Computed values

Within PET-OMat-S (machine-learned potential), intermetallic BaCu₃Ga₄ in P4/mmm is found to have a Hill-averaged shear modulus GH of 21.98 GPa, a VRH Young's modulus of 58.32 GPa, an elastic constant C11 of 93.04 GPa, an elastic constant C12 of 28.23 GPa, an elastic constant C13 of 44.64 GPa and an elastic constant C33 of 83.84 GPa.
ordered HfS₁.₅Se₀.₅ in P3m1 was studied in PBE+D3(BJ), where its Hill-averaged shear modulus GH equals 28.16 GPa, its VRH Young's modulus equals 68.23 GPa, its elastic constant C11 equals 140.3 GPa, its elastic constant C12 equals 26.64 GPa and its elastic constant C13 equals 8.68 GPa.